Simulation summary

[DFT-PBE] strontium acetylide-I, substitutional Y on the Sr site (Y_{Sr}), 1/8 substitution (remark: doubtful: the moment doesn't fit the electron count, so bands are partly filled on this k-mesh): net spin magnetisation per cell = 0.533 μB, highest spin moment of any atom = 0.047 μB
[DFT-PBE] 4H-germanium, substitutional In (In_{Ge}) (site 2 of 2), 12.5% In doping (remark: doubtful): net spin magnetisation per cell = 0.154 μB, highest spin moment of any atom = 0.028 μB
[DFT-PBE] MgLu2S4 (I41/amd), Ga substituting for Mg, 1 in 4 (remark: doubtful): net spin magnetisation per cell = 0.000 μB, highest spin moment of any atom = 0.000 μB
[PBE+D3] Sn3Ge3N8 (Pm), neutral Ge vacancy (site 2 of 3), 28-atom cell: net spin magnetisation per cell = 4 μB, highest spin moment of any atom = 1.033 μB
[DFT-PBE] hexagonal Zn2Ni3O8 (P63mc, No. 186), neutral Zn vacancy (V_{Zn}) (4-fold site), 26 atoms/cell: net spin magnetisation per cell = 2 μB, highest spin moment of any atom = 0.266 μB
[DFT-PBEsol] Mg4SiGe (P4/mmm), Bi substituting for Mg, 1 in 16 (remark: doubtful): net spin magnetisation per cell = 0.001 μB, highest spin moment of any atom = 0.000 μB
[DFT (LDA)] tetragonal rhenium nitride tetrachloride (ReNCl4) (I4, No. 79), neutral antisite Cl on the N sublattice (Cl_{N}), 24 atoms/cell (remark: doubtful: the moment doesn't fit the electron count, so bands are partly filled on this k-mesh): net spin magnetisation per cell = 1.273 μB, highest spin moment of any atom = 0.303 μB
[DFT-PBEsol] rhombohedral Cd2SSe (R3m, No. 160), substitutional P on the Se site (P_{Se}) (site 2 of 2), 12.5% P doping (remark: doubtful: the moment doesn't fit the electron count, so bands are partly filled on this k-mesh): net spin magnetisation per cell = 0.558 μB, highest spin moment of any atom = 0.108 μB
[DFT-PBE] cubic rubidium auride (RbAu) (Pm-3m, No. 221), substitutional Cd on the Au site (Cd_{Au}), 1/16 substitution (remark: doubtful): net spin magnetisation per cell = 0.240 μB, highest spin moment of any atom = 0.027 μB
[DFT-PBEsol] tetragonal ZnCdTe2 (P-4m2, No. 115), substitutional Bi on the Te site (Bi_{Te}), 25% Bi doping (remark: doubtful): net spin magnetisation per cell = 0.123 μB, highest spin moment of any atom = 0.023 μB
[DFT-r2SCAN] trigonal scandium sesquioxide (Sc2O3) (P-3m1, No. 164), substitutional N on the O site (N_{O}) (6-fold site), 16.7% N doping: net spin magnetisation per cell = 1 μB, highest spin moment of any atom = 0.555 μB
[DFT-PBEsol] zinc-blende aluminium nitride, substitutional Cd on the Al site (Cd_{Al}), 1/16 substitution: net spin magnetisation per cell = 1 μB, highest spin moment of any atom = 0.109 μB
[DFT-PBEsol] Sr2TiRuO6 (I4/m), F substituting for O (6-fold site), 16.7% F: net spin magnetisation per cell = 0.834 μB, highest spin moment of any atom = 0.614 μB
[DFT (LDA)] hexagonal MoWS2Se2 (P-6m2, No. 187), substitutional Sb on the W site (Sb_{W}), 1/4 substitution (remark: doubtful): net spin magnetisation per cell = 0.000 μB, highest spin moment of any atom = 0.000 μB
[DFT-PBE] MgZn3O4 (Pmm2), N substituting for O (next to 2 Mg and 2 Zn), 6.25% N (remark: doubtful): net spin magnetisation per cell = 1 μB, highest spin moment of any atom = 0.564 μB
[DFT-PBE] cubic Co4NbTi (F-43m, No. 216), neutral antisite Nb on the Co sublattice (Nb_{Co}), 24 atoms/cell (remark: doubtful): net spin magnetisation per cell = 0.008 μB, spin polarisation near the Fermi level = -4.71 %
[DFT-PBEsol] tetragonal MoW3O12 (P4, No. 75), neutral W vacancy (V_{W}) (site 3 of 3), 32 atoms/cell: net spin magnetisation per cell = 2 μB, highest spin moment of any atom = 0.299 μB
[DFT-PBE] hexagonal cadmium(II) telluride, substitutional Bi on the Te site (Bi_{Te}), doped with 5.56% bismuth and biaxially strained by -3% in the (0001) plane (remark: doubtful): net spin magnetisation per cell = 0.499 μB, highest spin moment of any atom = 0.109 μB
[DFT-PBEsol] trigonal Ga2InScO6 (P-3m1, No. 164), substitutional P on the O site (P_{O}) (next to 1 Ga and 3 Sc), 1/18 substitution: net spin magnetisation per cell = 1.001 μB, highest spin moment of any atom = 0.308 μB
[DFT (LDA)] pyrophanite (manganese metatitanate) (R-3, No. 148), substitutional Sb on the Ti site (Sb_{Ti}), 1/8 substitution: net spin magnetisation per cell = 1 μB, highest spin moment of any atom = 4.597 μB
[PBE+D3(BJ)] triclinic hafnium(IV) chloride (HfCl4) (P-1, No. 2), substitutional Se on the Cl site (Se_{Cl}) (2-fold site), 1/24 substitution: net spin magnetisation per cell = 1 μB, highest spin moment of any atom = 0.492 μB
[DFT-PBE] K2As2SnS6 (P-3), neutral K vacancy, 33-atom cell: net spin magnetisation per cell = 0.989 μB, highest spin moment of any atom = 0.043 μB
[optB88-vdW] monoclinic ZnN2H4Se (P21, No. 4), neutral antisite N on the Se sublattice (N_{Se}), 32 atoms/cell: net spin magnetisation per cell = 1 μB, highest spin moment of any atom = 0.819 μB
[DFT-r2SCAN] tetragonal Bi2LaO4Cl (P4/mmm, No. 123), neutral interstitial O (O_{i}), 32 atoms/cell (remark: doubtful: the moment doesn't fit the electron count, so bands are partly filled on this k-mesh): net spin magnetisation per cell = 1.791 μB, highest spin moment of any atom = 0.584 μB
[DFT-PBEsol] trigonal GaAl2N3 (P3m1, No. 156), substitutional Cd on the Al site (Cd_{Al}) (site 1 of 4), 1/16 substitution (remark: doubtful): net spin magnetisation per cell = 0.375 μB, highest spin moment of any atom = 0.081 μB
[DFT (LDA)] monoclinic Zn3Mg2O5 (Cm, No. 8), substitutional Ag on the Zn site (Ag_{Zn}) (site 3 of 3), 1/9 substitution: net spin magnetisation per cell = 0.999 μB, highest spin moment of any atom = 0.286 μB
[PBE+D3] hexagonal cadmium(II) selenide, neutral Cd vacancy (V_{Cd}), 36 atoms/cell (remark: doubtful): net spin magnetisation per cell = 0.499 μB, highest spin moment of any atom = 0.099 μB
[DFT-PBE] tetragonal AlBN2 (P-4m2, No. 115), substitutional Zn on the Al site (Zn_{Al}), 1/8 substitution (remark: doubtful: the moment doesn't fit the electron count, so bands are partly filled on this k-mesh): net spin magnetisation per cell = 0.753 μB, highest spin moment of any atom = 0.089 μB
[DFT-PBE] tetragonal Ti2LaKO6 (P4/mmm, No. 123), substitutional Cl on the O site (Cl_{O}) (site 3 of 3), 8.33% Cl doping (remark: doubtful: the moment doesn't fit the electron count, so bands are partly filled on this k-mesh): net spin magnetisation per cell = 0.750 μB, highest spin moment of any atom = 0.145 μB
[DFT-PBE] tetragonal InLiCs2Cl4 (P4mm, No. 99), substitutional Te on the Cl site (Te_{Cl}) (next to 1 Li), 1/16 substitution: net spin magnetisation per cell = 1.004 μB, highest spin moment of any atom = 0.426 μB
[DFT-PBEsol] YLu2F9 (P-3m1), neutral H interstitial, 36-atom cell (remark: doubtful): net spin magnetisation per cell = 1.005 μB, highest spin moment of any atom = 0.254 μB
[PBE+D3] BiSbSe2 (P3m1), neutral Se-on-Bi antisite (site 2 of 3), 36-atom cell (remark: doubtful): net spin magnetisation per cell = 0.333 μB, highest spin moment of any atom = 0.096 μB